With rev-vdW-DF2, we obtain for a neutral nitrogen vacancy (V_N) (next to 3 Nb and 3 Ta) in Nb₂TaTiN₄ (P3m1, trigonal) (32-atom supercell, elemental reference states) (remark: doubtful: it includes the strain energy of another functional's geometry) an E_form of 4.58 eV. Calculations on a neutral iron vacancy (V_Fe) in B2 TiFe (Ti-rich limit, 32-atom supercell) with r²SCAN (remark: doubtful: it includes the strain energy of another functional's geometry) yield an E_form of 0.99 eV. With PBE, we obtain for a neutral tantalum vacancy (V_Ta) in ferroelectric TaLiO₃ (R3c, rhombohedral) (40-atom supercell, elemental reference states) an E_form of 17.70 eV. Calculations on a neutral Ru-on-Al antisite in TiNbRu4Al2 (R-3m) (32-atom cell, from the pure elements) with PET-OMat-S (machine-learned potential) yield an E_form of 2.59 eV. Calculations on a neutral carbon vacancy (V_C) (site 1 of 8) in ordered Sn₀.₁₂₅Si₀.₈₇₅C (Cm, monoclinic) (32-atom supercell, elemental reference states) with PBEsol (remark: doubtful: the cell, or its vacuum, may be too small for this result) yield an E_form of 2.67 eV. Calculations on a neutral molybdenum vacancy (V_Mo) in MoNbS₂Se₂ (P6̄m2, hexagonal) (24-atom supercell, elemental reference states) with SevenNet-l3i5 (machine-learned potential) (remark: doubtful: it includes the strain energy of another functional's geometry) yield an E_form of 3.47 eV. With PBEsol, we obtain for a neutral silicon vacancy (V_Si) in SiO₂ (I4̄, tetragonal) (O-rich limit, 36-atom supercell) (remark: doubtful) an E_form of 4.92 eV. Calculations on a neutral Si vacancy (site 4 of 5) in SnGeCSi5 (P1) (32-atom cell, from the pure elements) with optB88-vdW (remark: doubtful: it includes the strain energy of another functional's geometry) yield an E_form of -0.02 eV. With SevenNet-l3i5 (machine-learned potential), we obtain for a neutral Te-on-Au antisite in AuGaGeTe4 (I-4) (35-atom cell, from the pure elements) an E_form of 1.08 eV. With vdW-DF, we obtain for a neutral oxygen vacancy (V_O) in ReO3-type WO₃ (W-rich limit, 32-atom supercell) (remark: doubtful: it includes the strain energy of another functional's geometry) an E_form of 0.36 eV. With AM05, we obtain for a neutral Si vacancy in LuScSi2O7 (C2) (33-atom cell, from the pure elements) (remark: doubtful: it includes the strain energy of another functional's geometry) an E_form of 15.95 eV. With WC, we obtain for a neutral Cu interstitial in Mg3Se2Te (P-3m1) (54-atom cell, from the pure elements) (remark: doubtful: it includes the strain energy of another functional's geometry) an E_form of 1.05 eV. With r²SCAN, we obtain for a neutral platinum vacancy (V_Pt) (site 1 of 2) in Pt₄YLaSi₄ (Cmmm, orthorhombic) (30-atom supercell, elemental reference states) (remark: doubtful: it includes the strain energy of another functional's geometry) an E_form of 3.31 eV. Calculations on a neutral nitrogen-on-aluminum antisite defect (N_Al) in AlTi₂N (P6₃/mmc, hexagonal) (32-atom supercell, elemental reference states) with PBEsol (remark: doubtful: it includes the strain energy of another functional's geometry) yield an E_form of 1.96 eV. Calculations on a neutral titanium-on-hafnium antisite defect (Ti_Hf) in TiHfN (Cmmm, orthorhombic) (24-atom supercell, elemental reference states) with MS2 (remark: doubtful: it includes the strain energy of another functional's geometry) yield an E_form of 0.15 eV. Calculations on a neutral selenium-on-gallium antisite defect (Se_Ga) (site 4 of 4) in ordered GaTe₀.₇₅Se₀.₂₅ (P3m1, trigonal) (in-plane strain: +2.25% biaxial, plane: (0001), cell size: 32 atoms, μi = μi(pure element)) with PBE+D4 (remark: doubtful: it includes the strain energy of another functional's geometry) yield an E_form of 1.51 eV. With LDA, we obtain for a neutral tantalum-on-niobium antisite defect (Ta_Nb) in WNbTaC₃ (I4mm, tetragonal) (30-atom supercell, elemental reference states) an E_form of -0.05 eV. With rev-vdW-DF2, we obtain for a neutral osmium vacancy (V_Os) in OsSe₂ (Pa3̄, cubic) (Os-rich limit, 24-atom supercell) (remark: doubtful: it includes the strain energy of another functional's geometry) an E_form of 1.29 eV. Calculations on a neutral ruthenium vacancy (V_Ru) in RuW (P6̄m2, hexagonal) (Ru-rich limit, 36-atom supercell) with PET-OMAD-S (machine-learned potential) yield an E_form of 3.34 eV. With LDA, we obtain for a neutral yttrium vacancy (V_Y) in Sc₄YN₅ (I4/mmm, tetragonal) (50-atom supercell, elemental reference states) (remark: doubtful: it includes the strain energy of another functional's geometry) an E_form of 9.46 eV. With r²SCAN, we obtain for a neutral Sn-on-Mg antisite in Mg4SnSiO8 (F-43m) (28-atom cell, from the pure elements) an E_form of 6.00 eV. With r2SCAN+D3(BJ)-ATM, we obtain for a neutral tin-on-titanium antisite defect (Sn_Ti) in SnTiBa₂O₆ (Fm3̄m, cubic) (40-atom supercell, elemental reference states) an E_form of 4.82 eV. Calculations on a neutral Ga-on-Lu antisite in LuGa3 (Pm-3m) (32-atom cell, Lu-rich) with r²SCAN yield an E_form of 4.09 eV. With r2SCAN+SOC, we obtain for a neutral Pt vacancy (site 1 of 2) in Pt3Ag (Cmmm) (under +0.5% of biaxial strain in the (110) plane, 32-atom cell, Pt-rich) (remark: doubtful: it includes the strain energy of another functional's geometry) an E_form of 0.84 eV. Calculations on a neutral copper interstitial defect (Cuᵢ) in InN (F4̄3m, cubic) (N-rich limit, 32-atom supercell) with MACE-MPA-0 (machine-learned potential) yield an E_form of 2.49 eV. Calculations on a neutral indium-on-scandium antisite defect (In_Sc) (site 3 of 3) in InSc₂N₃ (P3̄m1, trigonal) (48-atom supercell, elemental reference states) with r2SCAN+rVV10 yield an E_form of 4.57 eV. With WC, we obtain for a neutral Si vacancy (site 2 of 5) in Ge5Si9 (C2) (28-atom cell, Si-rich) (remark: doubtful: it includes the strain energy of another functional's geometry) an E_form of 3.29 eV. With PBE, we obtain for a neutral gallium-on-platinum antisite defect (Ga_Pt) in GaPt (P2₁3, cubic) (Ga-rich limit, 32-atom supercell) an E_form of 0.29 eV. With PBE, we obtain for a neutral H interstitial in BaSb2O6 (P-31m) (27-atom cell, from the pure elements) (remark: doubtful: it includes the strain energy of another functional's geometry) an E_form of 1.28 eV. Calculations on a neutral H interstitial in Ir4ZnAlB4 (C2/m) (30-atom cell, from the pure elements) with r²SCAN (remark: doubtful: it includes the strain energy of another functional's geometry) yield an E_form of 1.13 eV. Calculations on a neutral arsenic-on-gallium antisite defect (As_Ga) in AlGaInAs₃ (P3m1, trigonal) (24-atom supercell, elemental reference states) with PBE yield an E_form of 1.71 eV. With PBEsol, we obtain for a neutral arsenic vacancy (V_As) in MoAs (P6₃/mmc, hexagonal) (Mo-rich limit, 32-atom supercell) an E_form of 2.38 eV.